First-principles data

1. Pd$_3$MnS$_4$ (P4$_2$/m): BEEF-vdW (remark: doubtful: it includes the strain energy of another functional's geometry) enthalpy of formation -0.4 eV/atom
2. Y$_3$ZnGa$_2$(110) surface (P4/mmm), t$_{film}$ = 7.4 Å: DFT-r2SCAN (remark: doubtful: the cell's symmetry or starting geometry may have kept it from a lower structure) N(E) within ~0.2 eV of E$_F$ 0.834 states/eV per atom
3. NbRu$_5$Al$_4$(101) surface (P4/mmm), t$_{film}$ = 8.9 Å: DFT-r2SCAN specific surface energy 2.7 J m-2
4. VWAl (P3m1), (11-20) surface, 10.8 Å film: MACE-MPA-0 (machine-learned potential) specific surface energy 2.2 J m-2
5. Rb$_2$AgRhCl$_6$, (10-10)-oriented film, ~12 Å thick, indexed on the ordered crystal's axes, outermost Rb replaced by Cs: DFT-HSE06 conduction band minimum below the vacuum level 2.8 eV
6. WAl$_3$ (Pmm2), neutral W-on-Al antisite (W$_{Al}$) (site 1 of 3), calculated in a cell of 32 atoms: rev-vdW-DF2 N(E) within ~0.4 eV of E$_F$ 0.387 states/eV per atom
7. Hf$_2$Zr$_7$ (P-62m), Ta substitutional on Zr (Ta$_{Zr}$) (11-fold site), on 1 of 21 sublattice sites: DFT-r2SCAN N(E) within ~0.4 eV of E$_F$ 1.071 states/eV per atom
8. RbFeS2O8 (P-3), neutral Fe interstitial, 36-atom cell: DFT-r2SCAN (remark: not the ground state) greatest distance moved by any host atom 0.417 Å
9. HgSn$_3$SbAs(001) surface (P2$_1$/m), t$_{film}$ = 8.9 Å: DFT-HSE06 theoretical band gap 0.0 eV
10. Sr$_4$Ir$_3$PtSi$_4$ (I-42m): PET-MAD-S 1.6 (machine-learned potential) K$_0$ 36 GPa
11. AgCdGaTe3 (Cc): PET-OMat-S (machine-learned potential) enthalpy of formation -0.3 eV/atom
12. In$_4$GaAs$_4$N (I4/m): SCAN+rVV10 (remark: doubtful: it includes the strain energy of another functional's geometry) enthalpy of formation 0.1 eV/atom